First-principles data

When a (100) slab of Br5 Fr4 Rb1 (Immm) (t<sub>film</sub> = 10.2 Å) is calculated with r²SCAN+rVV10, the E<sub>vac</sub> − E<sub>VBM</sub> is 5.52 eV. When a (100) slab of Mo1 Si2 Ta2 (P4/mbm) (t<sub>film</sub> = 9.8 Å) is calculated with DFT (r2SCAN), the γ<sub>surf</sub> is 2.53 J m-2. We ran optB88-vdW on Rh substituting for Si in CsCl-type RuSi (Pm-3m) (1 in 16) and found that its electronic DOS in a window of about ±0.4 eV centered on the Fermi energy is 0.265 states/eV per atom. When Ca2Co4Ga5Ge (Cm) (close pair) is calculated with PET-MAD-S 1.6 (machine-learned potential), the E<sub>int</sub> of the pair (< 0 for attraction) is -0.121 eV. When the (10-10) surface of Na3LaCl6 (R-3) (8.1 Å film) is calculated with HSE12s, the calculated E<sub>gap</sub> is 5.89 eV. We ran hybrid DFT (HSE06) on Lu substituting for Sn in Ti5Sn3 (P63/mcm) (1 in 12) and found that its electronic DOS in a window of about ±0.4 eV centered on the Fermi energy is 0.567 states/eV per atom. We ran SG4 on Hf substituting for Sc in MgSc2Ir (Fm-3m) (1 in 16) and found that its electronic DOS in a window of about ±0.4 eV centered on the Fermi energy is 0.649 states/eV per atom. When Al2 Co3 Mo3 (R32) is calculated with optB88-vdW, the electronic DOS in a window of about ±0.2 eV centered on the Fermi energy is 0.885 states/eV per atom. When B4 C1 Nb1 Zr5 (C2/m) is calculated with hybrid DFT (HSE06), the calculated E<sub>gap</sub> is 0.00 eV. When a neutral vacancy on the Zr sublattice (VZr) in P1 Ru1 Zr1 (P31m) (27-site supercell, all Δμ = 0 relative to the elemental phases) is calculated with AM05 (remark: doubtful: it includes the strain energy of another functional's geometry), the formation energy is 3.65 eV. We ran DFT (r2SCAN) on the (100) surface of YPd2Si2 (I4/mmm) (12.3 Å film) and found that its γ<sub>surf</sub> is 1.70 J m-2. We ran DFT (r2SCAN) on Li substituting for Ga (9-fold site) in Nb5Ga4 (P63/mcm) (1 in 16) and found that its length of lattice vector a is 7.949 angstrom, its unit-cell edge length c is 5.430 angstrom, its doped-site bond distance d<sub>avg</sub>, averaged over the 9 nearest neighbours is 2.802 angstrom and its atomic volume change ΔΩ/Ω<sub>0</sub> is -0.208 %. When Mg substituting for Zn (4-fold site) in LaZn3In (C2/m) (1 in 18) is calculated with vdW-DF2 (remark: doubtful: it includes the strain energy of another functional's geometry), the substitution energy E<sub>sub</sub> is -0.17 eV. We ran hybrid DFT (HSE06) on Pt on the Cu site (PtCu) (next to 10 Cu and 2 Ti) in Cu8 Ti1 (I4/mmm) (sublattice concentration 1/24) (remark: doubtful: it includes the strain energy of another functional's geometry) and found that its substitution energy E<sub>sub</sub> is -1.80 eV. When a (001)-oriented film of Bi2 Pd5 Sr1 (~12 Å thick, indexed on the ordered crystal's axes, outermost Bi replaced by Pb) is calculated with DFT (r2SCAN), the vacuum work function is 4.10 eV. When a neutral Mn vacancy in MnCu3Te4 (P-43m) (32-atom cell, from the pure elements) is calculated with DFT (r2SCAN), the formation energy is 2.14 eV. We ran r²SCAN+rVV10 on a neutral interstitial O atom (O<sub>i</sub>) in Ag1 Pd9 Pt2 (P4/mmm) (cell size N<sub>atoms</sub> = 24) and found that its electronic DOS in a window of about ±0.4 eV centered on the Fermi energy is 1.304 states/eV per atom. When Ag1 Cu2 In1 Se4 Ti1 (P-42m) is calculated with hybrid DFT (HSE06), the calculated E<sub>gap</sub> is 2.00 eV. We ran DFT (r2SCAN) on the (110) surface of Sr3Pt4Ge2 (C2/m) (7.9 Å film) and found that its calculated E<sub>gap</sub> is 0.00 eV. We ran HSE12s on a (100)-oriented film of Mg1 Rh2 Zn2 (~14 Å thick, indexed on the ordered crystal's axes, outermost Zn replaced by Al) and found that its vacuum work function is 4.16 eV. We ran hybrid DFT (HSE06) on Fe4Pt (I4/m) (remark: doubtful: it includes the strain energy of another functional's geometry) and found that its formation energy from the elements is -0.27 eV/atom. When MgHgO2 (R-3m) is calculated with hybrid DFT (HSE06), the calculated width of the largest electronic gap close to E<sub>F</sub> is 3.294 eV and the calculated gap between the highest occupied and lowest unoccupied levels is 3.294 eV. When Ir1 Ni5 (C2/m) is calculated with DFT (r2SCAN) (remark: doubtful; without LO-TO splitting), the maximum zone-center phonon frequency (no LO-TO splitting) is 277 cm⁻¹. We ran vdW-DF3-opt2 on MgPd2Cu (Fm-3m) and found that its electronic DOS in a window of about ±0.2 eV centered on the Fermi energy is 0.180 states/eV per atom and its average v<sub>F</sub> is 9.563 10⁵ m/s.